DFT results

[DFT-HSE06] beta-Ga2O3 (C2/m), Mg–Hf complex (Mg_Ga–Hf_Ga), charge +1, spin 1/2, on the Ga site with 6 O at a mean 2.00 Å and the Ga site with 6 O at a mean 2.00 Å, about C1 symmetry, nucleus: O with 3 Ga at 1.84 to 1.96 Å, 3.03 Å from the atom with the most spin: ¹⁷O isotropic hyperfine coupling constant = -4.19 MHz, anisotropic part b of the ¹⁷O hyperfine interaction (A∥ = a_iso + 2b) = -4.24 MHz, eQV_zz/h at the ¹⁷O nucleus = 4.70 MHz, asymmetry parameter η = 0.44, N↑ − N↓ in the atom's Voronoi cell = 0.022 electrons, s-orbital spin population in the atom's PAW sphere = 0.001 electrons